Computed values

Calculations on K6ZnS4 (P63mc) with r2SCAN+rVV10 yield a V/N of 28.2 Å³ per atom.
With anisotropic Eliashberg theory in PBEsol, we obtain for Ge1 Li2 Sn1 (P4/mmm, No. 123) a superconducting critical temperature T$_c$ (anisotropic Migdal–Eliashberg) of 2.4 K.
Calculations on Br1 Cu1 (P4/nmm, No. 129) with HSE06 hybrid DFT yield a calculated VBM–CBM gap of 2.61 eV. When Br1 Cu1 (F-43m) is measured, the band gap is 3.0 eV (approximate).
With evGW0 from r2SCAN, we obtain for K1 Sb1 Zn1 (P6$_3$/mmc, No. 194) a minimum direct band gap (evGW0) of 1.49 eV.